DFT results

Calculations on H–O bond scission in adsorbed OH to give adatoms on iodine-precovered Ru(0001) (5.9 I atoms/nm²) (in-plane cell area 1.02 nm²) with harmonic transition-state theory on RPBE//rev-vdW-DF2 yield a log10 of the forward rate constant in s⁻¹ (200 °C) of -0.8, a log10 of the forward rate constant in s⁻¹ (300 °C) of 1.5, a log10 of the forward rate constant in s⁻¹ (400 °C) of 3.1 and a log10 of the backward rate constant in s⁻¹ (300 °C, per site at unit coverages) of 1.7.
Calculations on the reaction CHCHC(O)CHCHC* + O* → CCHCHC(O)CHC* + OH* on the Mo(110) surface with harmonic transition-state theory on RPBE//rev-vdW-DF2 yield a log10 of the forward rate constant in s⁻¹ (200 °C, per site at unit coverages) of -3.6, a log10 of the forward rate constant in s⁻¹ (300 °C, per site at unit coverages) of -0.7, a log10 of the forward rate constant in s⁻¹ (400 °C, per site at unit coverages) of 1.3 and a log10 of the backward rate constant in s⁻¹ (300 °C, per site at unit coverages) of 7.3.